{"formula": "monoclinic Bi3Sb5", "sg": "Cm, monoclinic", "xc": "PET-MAD-S 1.6 (machine-learned potential)", "heat of formation [eV/atom]": 0.0}